Computed values

ScN (Fm-3m), [111] tensile deformation with full transverse and shear relaxation by RPBE (remark: not checked against measurements; in r2SCAN an instability sets in before the peak) → critical engineering strain εc at peak tensile stress 37.5 %
Si2H6* → SiH3SiH2* + H* step on Si-terminated t-MoSi2(112) at a (CH3)3CN precoverage of 2.4 nm⁻², 1.65 nm² surface supercell by optB88-vdW//rev-vdW-DF2 (remark: the same calculation in rev-vdW-DF2 missed its lab check on clean surfaces' barriers; the clean surface's cell may differ in width; it binds differently on the clean surface) → ETS(covered) − ETS(clean), both relative to the gas phase 0.34 eV
Si vacancy near the interface of nitrided SiO2 on Si0.75Ge0.25(110) strained to Si, d_int = 2.7 Å in Si0.75Ge0.25 (interface #1), 1NN shell: 2 Ge, 2 Si by DFT-r2SCAN (remark: one site in one model; a nearby site is lower; a lower state of another sort isn't counted; the defect moves or rebonds away from this site; includes a wider rearrangement of the stack; its rebonding leaves an atom further out short of a bond; not converged with the cell's size; the same calculation in HSE06 missed its lab check) → defect effective U parameter centered on charge state +1 0.47 eV, defect effective U parameter centered on charge state 0 0.56 eV
reaction Si(OH)3-OH + F⁻ (Si–O cleavage, aq), 1 explicit waters beyond the reactants, c(etchant) = 1 mol/L, associative by LC-ωPBE-D3(BJ)/SMD//B3LYP-D4 (remark: this method missed its lab check; with so few waters the separated reactants lie too high, so the etchant seems too reactive) → relative Gibbs energy of the pre-reactive complex (25 °C, separated reactants as zero) -10.7 kJ/mol, Gibbs free energy of the first transition state (Si-F bond formation) relative to the separated reactants at 25 °C 8.8 kJ/mol, Gibbs free energy change for forming the intermediate adduct from the separated reactants at 25 °C -4.5 kJ/mol, ΔG(TS2, Si–O cleavage + H transfer) vs. separated reactants at 25 °C 53.7 kJ/mol, ΔG of the product complex vs. separated reactants (25 °C) 5.4 kJ/mol
bare InAs(110) surface, etch step SF4(g) → 2 F (each on 1 In) + SF2 (on 1 As) (SF4 breaking its S-F bond), surface unit cell of 1.57 nm² by r2SCAN+rVV10 → ZPE correction to the reaction energy (separated reactants → product) -0.05 eV
Hf(CpH)(NH2) adsorbed on Hf/N-terminated HfN(100) by rev-vdW-DF2 → net QTAIM charge on the adsorbate -0.39 e, adsorption-induced work function change at a coverage of one adsorbate per 1.03 nm² 0.46 eV, harmonic ν_max of the adsorbate 3403 1/cm
ordered In0.125Al0.875N (Cm), B at the N position, alloy with ordered site occupancy, 2a crystallographic site with 4 adjacent aluminum atoms, 1.94 Å away on average by DFT-r2SCAN → Bader charge of the B atom in charge state +6 2.25 e
2-atom tin cluster adsorbed on θ-TaN(0001) whose next N sites are all filled by NH, lowest-lying isomer found, unreacted with the support by DFT-PBEsol (remark: the same calculation in r2SCAN+rVV10 missed its lab check; an idealized termination) → Eb = [n E_adatom/slab − E_cluster/slab − (n − 1) E_slab]/n -0.43 eV, energy cost of splitting off one atom as an isolated adatom -0.85 eV